Task: estimate the r2SCAN result for tetragonal PdSe (palladium(II) selenide) (P42/m) (300 K).
Answer: cubic-to-harmonic force ratio in percent at classical thermal displacements 17, percent 4-phonon contribution to τ⁻¹ of heat-carrying phonons 12 and tunnelling contribution as a percentage of thermal conductivity 2

Task: estimate the r²SCAN+rVV10 result for monoclinic cesium yttrium protactinium selenide (Cs2Y2PaSe6) (C2/m) (600 K).
Answer: cubic-to-harmonic force ratio in percent at classical thermal displacements 29, percent 4-phonon contribution to τ⁻¹ of heat-carrying phonons 13 and tunnelling contribution as a percentage of thermal conductivity 17

Task: estimate the r2SCAN result for orthorhombic Ca2Sn (dicalcium stannide) (Pnma) (300 K).
Answer: cubic-to-harmonic force ratio in percent at classical thermal displacements 18, percent 4-phonon contribution to τ⁻¹ of heat-carrying phonons 6 and tunnelling contribution as a percentage of thermal conductivity 9

Q: What does r2SCAN give for orthorhombic copper manganese vanadium sulfide (CuMnVS4) (Imma) (600 K)?
A: The cubic-to-harmonic force ratio in percent at classical thermal displacements is 28, the percent 4-phonon contribution to τ⁻¹ of heat-carrying phonons is 12 and the tunnelling contribution as a percentage of thermal conductivity is 11.

Q: What does r2SCAN give for rhombohedral Cr4Se3S3 (R3) (300 K)?
A: The cubic-to-harmonic force ratio in percent at classical thermal displacements is 17, the percent 4-phonon contribution to τ⁻¹ of heat-carrying phonons is 3 and the tunnelling contribution as a percentage of thermal conductivity is 1.

Q: What does r²SCAN+rVV10 give for rhombohedral Sr6N2Te3 (R-3c) (300 K)?
A: The cubic-to-harmonic force ratio in percent at classical thermal displacements is 16, the percent 4-phonon contribution to τ⁻¹ of heat-carrying phonons is 7 and the tunnelling contribution as a percentage of thermal conductivity is 14.

Task: estimate the r²SCAN+rVV10 result for monoclinic BaSe3 (barium triselenide) (Pc) (300 K).
Answer: cubic-to-harmonic force ratio in percent at classical thermal displacements 24, percent 4-phonon contribution to τ⁻¹ of heat-carrying phonons 15 and tunnelling contribution as a percentage of thermal conductivity 25

Q: What does r2SCAN give for tetragonal copper beryllium gallium selenide (CuBe2GaSe4) (I-42m) (300 K)?
A: The cubic-to-harmonic force ratio in percent at classical thermal displacements is 18, the percent 4-phonon contribution to τ⁻¹ of heat-carrying phonons is 9 and the tunnelling contribution as a percentage of thermal conductivity is 1.